Computed values

Formula	Case	Theory	Remark	Result
the aqueous cleavage of the Si-H bond of SiH3-H by acid hydrolysis with H3O⁺	3 further explicit waters, etchant at 1 mol/L, direct path with no adduct	PBE0-D3(BJ)/SMD//B3LYP-D4	this method missed its lab check; the change with temperature is unreliable; probably too high, as the hydronium must stay beside the bond	log₁₀(k_TST/s⁻¹) per bond (80 °C, [etchant] = 1 M) -6.8; log₁₀(k_TST/s⁻¹) per bond (160 °C, [etchant] = 1 M) -4.7
amorphous InGaZnO4 (a-InGaZnO4)	Zn atom (bonded to 4 O; 3.87 Å from the defect) at an O vacancy holding two H (charge 0; as one H on metal and a hydroxyl; the missing O was bonded to 3 In; nearest metals In at 2.0 Å, In at 2.2 Å, In at 2.3 Å, Zn at 3.0 Å and In at 3.2 Å)	r²SCAN	not checked against measurements; a learned potential made the glass; includes a lasting rearrangement of the glass; with the core hole its sign may differ	Zn 1s binding energy shift in the initial-state approximation, relative to the Zn mean in the pristine film 0.16 eV; Zn 1s binding energy shift in the initial-state approximation, relative to the same atom without the defect 0.11 eV